With DFT (PBE), we obtain for a (1 0 0)-oriented Cd$_{3}$Se$_{2}$S surface (Imm2) (4.3 Å film) a mean nearest-neighbour (NN) spacing of 2.531 Å, a slab thickness between the outermost nuclei of 2.728 Å and a shortest interatomic distance d$_{min}$ of 2.483 Å.

With DFT (PBEsol), we obtain for neutral antisite B on the P sublattice (BP) (next to 4 B) in AlB$_{2}$P$_{3}$ (P3m1) (24-atom cell) a calculated energy separation between the highest filled and lowest empty states of 0.000 eV.

With revPBE, we obtain for a (1 0 0)-oriented WGeSi surface (Cmmm) (9.2 Å film) a WF of 4.28 eV.

Calculations on a two-dimensional (2D) nanosheet of TaPtS$_{3}$Se (Pm) (2 layers) with r2SCAN meta-GGA yield a WF of 5.01 eV.

With DFT (PBE), we obtain for a (11$\bar{2}$0)-oriented CuPt-ordered Ga$_{2}$PAs surface (R3m) (7.8 Å film) an E$_{vac}$ − E$_{CBM}$ of 4.05 eV.

Calculations on Mg$_{2}$Zn$_{2}$CdO$_{5}$ (Cm) with DFT-LDA (remark: doubtful) yield a harmonic mean of the directional hole effective masses of 0.599 m0.

Calculations on K$_{5}$AuAsP (P6$_{3}$mc) with PET-OMAD-S (machine-learned potential) yield a formation enthalpy of -0.40 eV atom⁻¹.

Calculations on Mn$_{2}$Fe$_{3}$Pt$_{3}$Ni$_{4}$ (Pm) with PET-OMat-S (machine-learned potential) yield a VRH shear modulus G of 120.7 GPa, a modulus of elasticity (Hill average) of 316.9 GPa, a largest normal-mode wavenumber at the simulation cell's Brillouin-zone center of 267.0 1/cm, a mixing enthalpy with respect to Pm Fe$_{5}$Pt$_{3}$Ni$_{4}$ and Pm Mn$_{5}$Pt$_{3}$Ni$_{4}$ of -9.677 meV per atom, a ν$_{VRH}$ of 0.312 and a speed of sound (longitudinal, polycrystalline) of 5.870 km/s.

Calculations on a (0 1 0)-oriented AuCuSn$_{2}$ surface (Imm2) (15.7 Å film) with DFT (PBEsol) yield a WF of 4.53 eV.

Experiment gives TiO2 (rutile, P42/mnm) an electron affinity of 4 eV (single crystal, derived from Au barrier height, assuming effective mass 9 m0, Au Schottky barrier). With HSE06 hybrid DFT, we obtain for a (1 0 0) slab of titania(B) (C2/m) (5.9 Å film) an E$_{vac}$ − E$_{CBM}$ of 4.03 eV.

Calculations on the (010) surface of CdHgZn2S4 (Cm) (3.9 Å film) with PET-MAD-S 1.6 (machine-learned potential) yield a surface energy σ of 0.30 J/m².

Calculations on AlInP$_{2}$ (P$\bar{4}$m2) with HSE06 hybrid DFT (remark: doubtful: it includes the strain energy of another functional's geometry) yield a mixing enthalpy with respect to F$\bar{4}$3m AlP and F$\bar{4}$3m InP of 14.98 meV per atom.

With DFT-LDA, we obtain for a two-dimensional (2D) nanosheet of Sn$_{4}$S$_{5}$Se$_{3}$ (Pm) (1 layer) (remark: doubtful: it includes the strain energy of another functional's geometry) a formation enthalpy of -0.40 eV atom⁻¹.

With DFT (PBEsol), we obtain for Ti$_{3}$NbSi$_{4}$ (Pmmm) a calculated energy band gap of 0.00 eV.

Calculations on HfCoGa (P$\bar{6}$2m) with DFT (PBEsol) yield an average volume per atom of 14.9 Å3/atom.

Calculations on a neutral vacancy on the O sublattice (VO) (site 3 of 4) in SnGe$_{3}$O$_{8}$ (P2) (24-atom cell) with r2SCAN meta-GGA yield an avg. 1NN radial relaxation around the defect (+ outward, − inward) of -0.068 Å and a largest atomic shift in the host crystal of 0.266 Å.